HSE06 predicts that ordered BaSe<sub>0.8</sub>Te<sub>0.2</sub> (Immm) has a S-wave velocity of the polycrystalline material of 2.079 km/s and a θ<sub>D</sub> from the mean sound velocity of 204.5 K.

PET-MAD-S 1.6 (machine-learned potential) predicts that Rb<sub>3</sub>Sc<sub>3</sub>Te<sub>4</sub>Se<sub>2</sub> (C2/m) has a S-wave velocity of the polycrystalline material of 2.169 km/s and a θ<sub>D</sub> from the mean sound velocity of 225.6 K.

r²SCAN predicts that InGaAlN<sub>3</sub> (Cm) has a S-wave velocity of the polycrystalline material of 4.074 km/s and a θ<sub>D</sub> from the mean sound velocity of 585.2 K.

r²SCAN predicts that hcp elemental lead (P6<sub>3</sub>/mmc) (started as hcp) has a S-wave velocity of the polycrystalline material of 1.002 km/s and a θ<sub>D</sub> from the mean sound velocity of 107.3 K. When Pb (fcc, Fm-3m) is measured, the transverse speed of sound is 710 m/s (293 K). When Pb (phase not stated) is measured, the Debye temperature is 105 K (limit as T approaches 0 K).

PBEsol gives RbNa<sub>2</sub>H<sub>3</sub> (Immm) a S-wave velocity of the polycrystalline material of 2.477 km/s and a θ<sub>D</sub> from the mean sound velocity of 311.0 K.

HISS gives AcLuTe<sub>3</sub> (Cmcm) a S-wave velocity of the polycrystalline material of 1.859 km/s and a θ<sub>D</sub> from the mean sound velocity of 189.6 K.

PBEsol predicts that PdPt<sub>4</sub>Ag<sub>4</sub> (I4/mmm) has a S-wave velocity of the polycrystalline material of 1.940 km/s and a θ<sub>D</sub> from the mean sound velocity of 260.7 K.

PBEsol gives Cd<sub>2</sub>Si<sub>2</sub>P<sub>3</sub>Bi (C2) a S-wave velocity of the polycrystalline material of 2.432 km/s and a θ<sub>D</sub> from the mean sound velocity of 283.0 K.

HSE12s gives AcLaTl2S4 (P2/m) a S-wave velocity of the polycrystalline material of 1.875 km/s and a θ<sub>D</sub> from the mean sound velocity of 199.1 K.

PBEsol gives MgV2Rh3 (P4/mmm) a S-wave velocity of the polycrystalline material of 2.996 km/s and a θ<sub>D</sub> from the mean sound velocity of 416.1 K.

PET-OMat-S (machine-learned potential) gives LaY<sub>2</sub>Fe<sub>3</sub>Si<sub>6</sub> (C2/m) a S-wave velocity of the polycrystalline material of 3.235 km/s and a θ<sub>D</sub> from the mean sound velocity of 417.3 K.

SevenNet-l3i5 (machine-learned potential) gives Cd3Sc3As3SeS2 (Cm) a S-wave velocity of the polycrystalline material of 1.536 km/s and a θ<sub>D</sub> from the mean sound velocity of 169.8 K.

PET-OMAD-S (machine-learned potential) gives ordered CuAl<sub>0.5</sub>Ga<sub>0.5</sub>Te<sub>2</sub> (I-4) a S-wave velocity of the polycrystalline material of 1.966 km/s and a θ<sub>D</sub> from the mean sound velocity of 218.7 K.

PBEsol gives Ca4P2IBr (P2/m) a S-wave velocity of the polycrystalline material of 2.660 km/s and a θ<sub>D</sub> from the mean sound velocity of 290.9 K.

PBEsol gives MnPt<sub>8</sub> (I4/mmm) a S-wave velocity of the polycrystalline material of 2.073 km/s and a θ<sub>D</sub> from the mean sound velocity of 282.9 K.

HSE06 predicts that Ca<sub>4</sub>La<sub>4</sub>IrRu (I4/mmm) has a S-wave velocity of the polycrystalline material of 2.041 km/s and a θ<sub>D</sub> from the mean sound velocity of 203.5 K.

BEEF-vdW predicts that ordered Sc<sub>0.5</sub>In<sub>0.25</sub>Al<sub>0.25</sub>N (C2/m) has a S-wave velocity of the polycrystalline material of 4.674 km/s and a θ<sub>D</sub> from the mean sound velocity of 689.8 K.

PET-OMat-S (machine-learned potential) gives TaV3Pt4Al4 (P-43m) a S-wave velocity of the polycrystalline material of 2.329 km/s and a θ<sub>D</sub> from the mean sound velocity of 300.1 K.

PBEsol predicts that ZnScGaSe<sub>2</sub>STe (P1) has a S-wave velocity of the polycrystalline material of 1.504 km/s and a θ<sub>D</sub> from the mean sound velocity of 169.0 K.

MACE-MPA-0 (machine-learned potential) predicts that Mg<sub>3</sub>Ni<sub>2</sub>Pd<sub>4</sub>Sb<sub>3</sub> (Imm2) has a S-wave velocity of the polycrystalline material of 1.818 km/s and a θ<sub>D</sub> from the mean sound velocity of 239.8 K.

PBEsol predicts that CoPdAu<sub>2</sub>In (P3m1) (remark: not the ground state) has a S-wave velocity of the polycrystalline material of 1.213 km/s and a θ<sub>D</sub> from the mean sound velocity of 158.1 K.

PBEsol predicts that cubic SnHfO<sub>3</sub> has a S-wave velocity of the polycrystalline material of 3.195 km/s and a θ<sub>D</sub> from the mean sound velocity of 442.1 K.

PBEsol predicts that Cu<sub>2</sub>ZnSiS<sub>2</sub>Se<sub>2</sub> (Fmm2) has a S-wave velocity of the polycrystalline material of 2.633 km/s and a θ<sub>D</sub> from the mean sound velocity of 328.6 K.

PBEsol gives CsRbAuSb (P21/m) a S-wave velocity of the polycrystalline material of 1.039 km/s and a θ<sub>D</sub> from the mean sound velocity of 102.8 K.

PBEsol gives ordered CaSn<sub>0.5</sub>Ge<sub>0.5</sub>S<sub>2</sub> (P2/m) a S-wave velocity of the polycrystalline material of 3.170 km/s and a θ<sub>D</sub> from the mean sound velocity of 372.2 K.

PET-OMat-S (machine-learned potential) gives Ca2EuZn2Ga (I4/mmm) a S-wave velocity of the polycrystalline material of 2.208 km/s and a θ<sub>D</sub> from the mean sound velocity of 247.2 K.

MACE-MPA-0+D3(BJ) (machine-learned potential) gives Ca<sub>6</sub>Se<sub>3</sub>S<sub>2</sub> (C2/m) a S-wave velocity of the polycrystalline material of 3.139 km/s and a θ<sub>D</sub> from the mean sound velocity of 349.2 K.

SevenNet-l3i5 (machine-learned potential) predicts that ordered Sr<sub>0.25</sub>Ca<sub>0.75</sub>Ag<sub>2</sub> (Cm) has a S-wave velocity of the polycrystalline material of 1.492 km/s and a θ<sub>D</sub> from the mean sound velocity of 172.1 K.

BEEF-vdW gives ordered Sr<sub>0.25</sub>Ca<sub>0.75</sub>S (Cmmm) a S-wave velocity of the polycrystalline material of 3.612 km/s and a θ<sub>D</sub> from the mean sound velocity of 407.5 K.

MACE-MPA-0 (machine-learned potential) predicts that K<sub>3</sub>BAsP (Cc) has a S-wave velocity of the polycrystalline material of 1.958 km/s and a θ<sub>D</sub> from the mean sound velocity of 209.6 K.

LDA gives Pb<sub>3</sub>CdSe<sub>4</sub> (C2/m) a S-wave velocity of the polycrystalline material of 1.805 km/s and a θ<sub>D</sub> from the mean sound velocity of 203.4 K.

SG4 gives MgRuGa (Pmmm) a S-wave velocity of the polycrystalline material of 2.964 km/s and a θ<sub>D</sub> from the mean sound velocity of 376.0 K.